Computed values

Crystal	Symmetry	System	Functional	Result	expt.
SnSi₂Ge₃	No. 21	-	PET-OMat-S (machine-learned potential)	Hill shear modulus 41.30 GPa; isotropic Young's modulus in the Voigt–Reuss–Hill (VRH) scheme 100.7 GPa	-
ZrSi	Cmmm	on the lattice of TiSi	PET-MAD-S 1.6 (machine-learned potential)	Hill shear modulus 89.60 GPa; isotropic Young's modulus in the Voigt–Reuss–Hill (VRH) scheme 237.9 GPa; VRH Poisson's ratio 0.327; polycrystalline longitudinal elastic wave velocity vl 7.155 km s⁻¹; S-wave velocity of the polycrystalline material 3.624 km s⁻¹; θD from elastic constants 495.8 K	-
Al₄TeSe₂S	No. 160	-	PET-MAD-S 1.6+D3(BJ) (machine-learned potential)	Hill shear modulus 17.79 GPa; isotropic Young's modulus in the Voigt–Reuss–Hill (VRH) scheme 44.31 GPa; elastic constant C11 92.62 GPa; elastic constant C12 24.20 GPa; elastic constant C13 10.02 GPa; elastic constant C33 30.20 GPa	-
TiSiO4	F-43m	-	MACE-MPA-0 (machine-learned potential)	Hill shear modulus 26.74 GPa; isotropic Young's modulus in the Voigt–Reuss–Hill (VRH) scheme 73.94 GPa; elastic constant C11 127.2 GPa; elastic constant C12 94.15 GPa; elastic constant C44 36.92 GPa; VRH Poisson's ratio 0.383	-
HfMoN₂	No. 187	-	PET-OMat-S (machine-learned potential)	Hill shear modulus 182.4 GPa; isotropic Young's modulus in the Voigt–Reuss–Hill (VRH) scheme 454.7 GPa; elastic constant C11 519.0 GPa; elastic constant C12 161.0 GPa; elastic constant C13 175.0 GPa; elastic constant C33 645.4 GPa	-
IrCu	No. 194	-	SevenNet-l3i5 (machine-learned potential)	Hill shear modulus 73.15 GPa; isotropic Young's modulus in the Voigt–Reuss–Hill (VRH) scheme 199.0 GPa; elastic constant C11 419.4 GPa; elastic constant C12 230.5 GPa; elastic constant C13 145.5 GPa; elastic constant C33 310.3 GPa	-
Ti₆C₅N	No. 164	-	SevenNet-0 (machine-learned potential)	Hill shear modulus 152.7 GPa; isotropic Young's modulus in the Voigt–Reuss–Hill (VRH) scheme 386.6 GPa; elastic constant C11 469.8 GPa; elastic constant C12 169.8 GPa; elastic constant C13 187.8 GPa; elastic constant C33 446.0 GPa	-
MnFeNi₂	No. 44	-	MACE-MPA-0 (machine-learned potential)	Hill shear modulus 86.48 GPa; isotropic Young's modulus in the Voigt–Reuss–Hill (VRH) scheme 219.7 GPa; VRH Poisson's ratio 0.270; polycrystalline longitudinal elastic wave velocity vl 5.807 km s⁻¹; S-wave velocity of the polycrystalline material 3.260 km s⁻¹; θD from elastic constants 476.6 K	-
ordered SnS₀.₅Se₁.₅	No. 12	-	SevenNet-0+D3(BJ) (machine-learned potential)	Hill shear modulus 14.62 GPa; isotropic Young's modulus in the Voigt–Reuss–Hill (VRH) scheme 38.71 GPa; VRH Poisson's ratio 0.324	-
Sc₂InGaO₆	No. 164	-	SevenNet-0 (machine-learned potential)	Hill shear modulus 40.91 GPa; isotropic Young's modulus in the Voigt–Reuss–Hill (VRH) scheme 113.2 GPa; elastic constant C11 238.8 GPa; elastic constant C12 196.9 GPa; elastic constant C13 85.89 GPa; elastic constant C33 257.8 GPa	-
zinc-blende copper monochloride	No. 216	initialized as B3 (zinc blende)	GFN1-xTB (tight binding)	Hill shear modulus 12.66 GPa; isotropic Young's modulus in the Voigt–Reuss–Hill (VRH) scheme 35.47 GPa; relative energy vs. the wurtzite polymorph -5.03 meV per atom; VRH Poisson's ratio 0.401; polycrystalline longitudinal elastic wave velocity vl 4.412 km s⁻¹	shear modulus 8.78 GPa (zincblende, Hill average from single-crystal stiffnesses, ultrasonic pulse), Young's modulus 24.8 GPa, Poisson's ratio 0.396 (zincblende, Hill average from single-crystal stiffnesses, ultrasonic pulse), longitudinal speed of sound 3.512 km/s (zincblende, Hill average from single-crystal stiffnesses, ultrasonic pulse)
WCo₃	No. 221	-	PET-OMat-S (machine-learned potential)	Hill shear modulus 128.4 GPa; isotropic Young's modulus in the Voigt–Reuss–Hill (VRH) scheme 329.8 GPa; elastic constant C11 374.6 GPa; elastic constant C12 195.4 GPa; elastic constant C44 163.4 GPa; VRH Poisson's ratio 0.285	-